Simulation summary

Mo [Im-3m, No. 229], Ru_Mo-C_i pair, 108 atoms in the defect-free supercell; r2SCAN meta-GGA (remark: not checked against measurements; only an order of magnitude, with no vibrational entropy); log10 of the equilibrium association constant K = [XY]/([X][Y]) in dilute solution at 100 °C (pair and free-solute concentrations per host atom) 6.8; log10 of the equilibrium association constant K = [XY]/([X][Y]) in dilute solution at 400 °C (pair and free-solute concentrations per host atom) 3.9